Computed values

Compound; Symmetry; Case; Method; Remark; Defect formation energy [eV]
Nb2Ru3Al; P4/mmm; Vac_Ru[0] (8-fold site), 24-atom cell, μ_i = μ_i(pure element); HSE06; doubtful: it includes the strain energy of another functional's geometry; 1.5
Pb8SSe3Te4; R-3m; H_i[0], 32-atom cell, μ_i = μ_i(pure element); BEEF-vdW; doubtful: it includes the strain energy of another functional's geometry; 1.4
Ta2MoS5Se; -; Vac_Ta[0] in a sheet, 36-atom cell, μ_i = μ_i(pure element); r2SCAN; -; 6.4
Nb2Sn2S7Se; P3m1; S_Sn[0] (site 2 of 2), 36-atom cell, μ_i = μ_i(pure element); r2SCAN; doubtful: it includes the strain energy of another functional's geometry; 3.0
K2MgC2O6; R-3m; Vac_O[0], 44-atom cell, μ_i = μ_i(pure element); r2SCAN+D4; -; 5.2
ScPtAl; Pnma; Al_i[0], 24-atom cell, μ_i = μ_i(pure element); PET-OMAD-S (machine-learned potential); -; 2.1
Cu2SnS2Se; Cm; neutral Sn vacancy, 36-atom cell, from the pure elements; PBEsol; -; 1.8
CuZn2GaSe4; R3m; neutral Ga vacancy, 32-atom cell, from the pure elements; r2SCAN; -; -0.3
NiAlSn; F-43m; Sn_Ni[0], 24-atom cell, μ_i = μ_i(pure element); SCAN+rVV10; doubtful: it includes the strain energy of another functional's geometry; 2.6
Pt2Al3; P-3m1; Pt_Al[0] (11-fold site), 45-atom supercell, Pt-rich conditions; PET-OMAD-S (machine-learned potential); -; -0.4
TaMoS3Se; P3m1; Mo_S[0] (site 3 of 6), 36-atom cell, μ_i = μ_i(pure element); rev-vdW-DF2; doubtful: it includes the strain energy of another functional's geometry; 4.3
NbWAl6; C2/m; neutral C interstitial, 24-atom cell, from the pure elements; MACE-MPA-0 (machine-learned potential); -; 1.8
BaMg2Bi2; I4/mmm; Vac_Mg[0], 45-atom cell, μ_i = μ_i(pure element); PBEsol+D3(BJ); doubtful: it includes the strain energy of another functional's geometry; 1.6
La2ScZrAs4; P2/m; Vac_La[0] (site 1 of 2), 32-atom cell, μ_i = μ_i(pure element); PBEsol; -; 4.6
MgYPt6; P4/mmm; Pt_Y[0], 32-atom cell, μ_i = μ_i(pure element); PBEsol; -; 4.3
NaSr2RuO6; P21/c; Na_Ru[0], 40-atom cell, μ_i = μ_i(pure element); r2SCAN; -; 8.5
HfTaPd6; P63/mmc; C_i[0], 32-atom cell, μ_i = μ_i(pure element); PBEsol; -; 2.2
YGe2TaO8; I-4; neutral Ge vacancy (site 2 of 2), 24-atom cell, from the pure elements; r2SCAN; -; 10.7
Sn3TeSe3; P21/m; Se_Te[0], 28-atom cell, μ_i = μ_i(pure element); PET-OMAD-S (machine-learned potential); -; -0.3
AgSnF6; P-1; F_i[0], 32-atom cell, μ_i = μ_i(pure element); r2SCAN; -; 0.4
Ta3V4Sn; P4/mmm; neutral vanadium-on-tantalum antisite defect (site 1 of 3), 32-atom cell, μ_i = μ_i(pure element); HSE06; doubtful: it includes the strain energy of another functional's geometry; 0.3
ordered In0.625Ga0.375Te; I4/mmm; Vac_Te[0] (next to 1 Ga and 5 In), 32-atom cell, μ_i = μ_i(pure element); PBEsol; -; 1.6
CaNi5Al7; Imm2; Vac_Al[0] (next to 8 Al, 1 Ca and 5 Ni), 26-atom cell, μ_i = μ_i(pure element); PET-OMat-S (machine-learned potential); -; 2.2
Ga3Al5P7As; R3m; Vac_Ga[0] (site 2 of 3), 48-atom cell, μ_i = μ_i(pure element); r2SCAN+D4; doubtful: it includes the strain energy of another functional's geometry; 5.2
Y8SbAs3Te4; R-3m; Sb_Y[0] (next to 3 As and 3 Te), 32-atom cell, μ_i = μ_i(pure element); LDA; doubtful: it includes the strain energy of another functional's geometry; 3.4
SrGd2O4; Fd-3m; neutral O vacancy, 28-atom cell, from the pure elements; PBEsol; -; 6.3
Mg2Pb3S3Se2; Cm; Vac_S[0] (site 1 of 3), 30-atom cell, μ_i = μ_i(pure element); HSE06; doubtful: it includes the strain energy of another functional's geometry; 2.7
TiMn2S6; P-3m1; neutral Ti-on-Mn antisite, 36-atom cell, from the pure elements; PET-OMat-S (machine-learned potential); doubtful: it includes the strain energy of another functional's geometry; -1.8
AgNCO; Cmcm; N_C[0], 32-atom cell, μ_i = μ_i(pure element); rVV10; -; 1.1
La3CoGaS7; P63; Cu_i[0], 24-atom cell, μ_i = μ_i(pure element); AM05; doubtful: it includes the strain energy of another functional's geometry; 0.4
Pd5HgSe; P4/mmm; Pd_i[0], 28-atom cell, μ_i = μ_i(pure element); PBEsol; -; 1.3
Zn6S3Se2Te; P3m1; Vac_S[0] (site 3 of 3), 36-atom cell, μ_i = μ_i(pure element); r2SCAN; -; 4.1